{"compound": "isolated neutral Cl–Hg atom pair", "system": "lowest state found, referenced to the free atoms", "method": "scalar-relativistic ωB97M-V", "remark": "not checked against measurements", "E_int at R = 0.3 Å [eV]": 7932.8, "E_int at R = 0.35 Å [eV]": 5347.1, "E_int at R = 0.4 Å [eV]": 3715.5, "E_int at R = 0.45 Å [eV]": 2637.9, "E_int at R = 0.5 Å [eV]": 1917.3, "E_int at R = 0.6 Å [eV]": 1082.6}
{"compound": "isolated neutral Fe–Ag atom pair", "system": "lowest state found, referenced to the free atoms", "method": "scalar-relativistic r2SCAN", "remark": "not checked against measurements", "E_int at R = 0.3 Å [eV]": 7849.4, "E_int at R = 0.35 Å [eV]": 5275.8, "E_int at R = 0.4 Å [eV]": 3669.0, "E_int at R = 0.45 Å [eV]": 2634.2, "E_int at R = 0.5 Å [eV]": 1940.5, "E_int at R = 0.6 Å [eV]": 1033.3}